First-principles data

With r2SCAN meta-GGA, we obtain for a regular Si atom (as a self-trapping site) near the interface of HfO2/nitrided SiO2 on Si(001) (1.1 Å into the amorphous SiO2 from interface 3, the second interface of SiO2 with HfO2, at a site bonded to 2 N + 2 O, Fermi level at the VBM of Si) (remark: one site in one model; not checked against measurements) a formation energy from the neutral site as built, charge 0 of 0.00 eV.
With HISS, we obtain for a regular Si atom (as a self-trapping site) near the interface of SiO2 on Si(001) (4.0 Å into the amorphous SiO2 from interface 2, at a site bonded to 4 O, Fermi level at the VBM of Si) (remark: one site in one model; not checked against measurements) a formation energy from the neutral site as built, charge 0 of 0.00 eV.
With r2SCAN meta-GGA, we obtain for a regular Si-Si bond near the SiO2/Si0.5Ge0.5(001) interface with Si0.5Ge0.5 strained to Si (1.5 Å into the Si0.5Ge0.5 from interface 1, at a site bonded to 1 Ge + 1 O + 2 Si, Fermi level at the VBM of Si0.5Ge0.5) (remark: one site in one model; not checked against measurements) a formation energy from the neutral site as built, charge +2 of 2.54 eV, a formation energy from the neutral site as built, charge 0 of 0.00 eV and a formation energy from the neutral site as built, charge -1 of 0.53 eV.
With HISS, we obtain for a regular Si atom (as a self-trapping site) near the interface of HfO2/SiO2 on Si0.75Ge0.25(001) strained to Si (2.4 Å into the amorphous SiO2 from interface 4, the lower (001) face of Si0.75Ge0.25 against SiO2, at a site bonded to 4 O, Fermi level at the VBM of Si0.75Ge0.25) (remark: one site in one model; not checked against measurements) a formation energy from the neutral site as built, charge 0 of 0.00 eV.
With HSE06 hybrid DFT, we obtain for a regular Ga atom (as a self-trapping site) near the interface of amorphous SiO2 on amorphous InGaZnO4 (2.0 Å into the amorphous InGaZnO4 from interface 1, at a site bonded to 4 O, Fermi level at the VBM of amorphous InGaZnO4) (remark: one site in one model; not checked against measurements) a formation energy from the neutral site as built, charge 0 of 0.00 eV.